DFT results

| crystal | symmetry | method | N(EF) [per eV per atom] |
|---|---|---|---|
| NiPdPtSn | #129 | r2SCAN meta-GGA | 0.47 |
| CaNi₄Ga₆ | #187 | r2SCAN meta-GGA | 0.34 |